{"compound": "TaW4", "space_group": "R-3m", "system": "+1% biaxial strain in the (11-20) plane", "method": "HSE06", "cell volume per atom [Å³ per atom]": 16.3}
{"compound": "CdHgSeTe", "space_group": "No. 156", "method": "PBEsol", "remark": "without LO-TO splitting", "highest phonon wavenumber at q = 0 (without LO–TO splitting) [1/cm]": 171}
{"compound": "HfPdZr2", "space_group": "No. 123", "method": "LDA", "ΔHf [eV atom⁻¹]": -0.39}
{"compound": "Hg2MgSTe2", "space_group": "No. 8", "method": "PBEsol", "compression modulus [GPa]": 44}